1. Pd2Ni2SnGe (No. 12): DFT-PBEsol ΔHf -0.4 eV per atom
2. chromium nitride (CrN) (No. 194), uniaxially strained by -1% along [1-100]: MACE-MPA-0 (machine-learned potential) total energy per atom referenced to zero strain 0.684 meV/atom, uniaxial normal stress (compression negative) -2.756 GPa
3. ZrSnPtS6 (No. 156): RPA@r2SCAN ΔHf -1.0 eV per atom
4. Hf2PtNiSi2 (No. 160): DFT-PBEsol G_VRH 78.20 GPa, Hill-averaged Young's modulus 203.3 GPa, elastic stiffness c11 273.5 GPa, elastic stiffness c12 121.4 GPa, elastic stiffness c13 111.4 GPa, elastic stiffness c33 290.0 GPa
5. Cd3Zn3SeTe5 (No. 156): PBE0@PBE computed Eg 1.7 eV
6. Sr3Sc2O7 (No. 139): WC (remark: doubtful: the average over energy may be far from the value at the Fermi level itself, and can even change the other way) DOS near EF (about ±0.4 eV) 0.913 states/eV per atom
7. CsKCa2P2 (No. 99): MVS computed minimum vertical band gap 2.380 eV
8. SrGeBr6 (No. 166): SCAN me* 0.32 m₀
9. PoCl2 (No. 225): HISS computed Eg 0.0 eV
10. In3Ga3Se4Te2, 2D sheet: PET-MAD-S 1.6 (machine-learned potential) ΔHf -0.6 eV per atom
11. In5AlP4Sb2 (No. 25): hybrid DFT (HSE06) computed minimum vertical band gap 0.778 eV
12. CoPdNi5 (No. 44): PET-OMat-S (machine-learned potential) (remark: without LO-TO splitting) top zone-centre optical mode 266 1/cm
13. C2H4O2SSe (No. 7): MS-PBEl me* 1.18 m₀
14. Ga4N2PSb (No. 8): rev-vdW-DF2 average volume per atom 18 Å³ per atom
15. C15 yttrium dialuminide: DFT-PBEsol average volume per atom 20 Å³ per atom
16. SrMgAl4 (No. 216): hybrid DFT (HSE06) ΔHf -0.1 eV per atom
17. pyrite-type PbO2 (Pa-3): DFT-PBEsol ΔHf -0.8 eV per atom [experiment: PbO2 (tetragonal, P42/mnm): formation enthalpy = -277.4 kJ/mol (298 K)]
18. TaNb2Mo8 (No. 12), (001)-plane biaxial strain: +2%: DFT (LDA) DOS near EF (about ±0.4 eV) 0.552 states/eV per atom
19. PbGa2Te4 (No. 66): DFT (r2SCAN) (remark: doubtful) hole effective mass (harmonic mean over directions) 0.452 m₀
20. MoCo7 (No. 187): DFT (LDA) ΔHf 0.0 eV per atom
21. RbSeO4F (P-1): SevenNet-l3i5 (machine-learned potential) bulk elastic modulus 10 GPa
22. Nb2NiAl3 (No. 166): hybrid DFT (HSE06) elastic stiffness c33 341.2 GPa, elastic stiffness c44 117.0 GPa, ν_VRH 0.218, longitudinal acoustic velocity (polycrystalline average) 7.337 km s⁻¹, transverse sound velocity vt of the polycrystalline aggregate 4.408 km s⁻¹, θD from elastic constants 592.1 K
23. DyPdCu3Au (R3m): DFT-PBEsol density 11.89 g/cc, avg. NN distance rNN 2.633 Å, cell parameter a 5.002 Å, unit cell dimension c 12.69 Å, average distance from the Pd site to its 16 nearest neighbors 3.005 Å
24. ScHOSe (No. 36): r2SCAN0 computed Eg 4.4 eV
25. YbIn (Pm-3m): DFT-PBEsol (remark: doubtful) DOS near EF (about ±0.2 eV) 0.438 states/eV per atom
26. rhombohedral β-CuCNS: hybrid DFT (HSE06) (remark: doubtful: it includes the strain energy of another functional's geometry) ΔHf 0.1 eV per atom
27. La3IrNi2Pb3 (P-62m), -1.5% biaxial strain in the (0001) plane: BLYP computed Eg 0.0 eV
28. NbW2MoS8 (Pmm2): GFN1-xTB (tight binding) lowest ω_opt(Γ) (< 0 if imaginary) 19.75 1/cm
29. Ba2MnB2O6 (No. 12), FM ordering: SCAN me* 1.46 m₀
30. Sc2PtAl4Si2 (No. 139): SevenNet-0 (machine-learned potential) G_VRH 25.98 GPa, Hill-averaged Young's modulus 72.06 GPa, elastic stiffness c11 140.7 GPa, elastic stiffness c12 78.97 GPa, elastic stiffness c13 94.18 GPa, elastic stiffness c33 140.3 GPa
31. PtNi2Ge (No. 119): MACE-MPA-0 (machine-learned potential) lowest ω_opt(Γ) (< 0 if imaginary) 90.74 1/cm
32. Al2Mo5 (No. 12): PET-OMAD-S (machine-learned potential) bulk elastic modulus 205 GPa